We ran optB86b-vdW on Sr3SSe2 (P-3m1) (+1% uniaxial strain along [1-100]) and found that its atomic volume is 29.4 Å³/atom.

When ScZn3 (Fm-3m) is calculated with r2SCAN+SOC, the electronic density of states near the Fermi level (within about 0.2 eV) is 0.285 states/eV per atom and the Fermi-surface average of vF is 8.296 10⁵ m/s.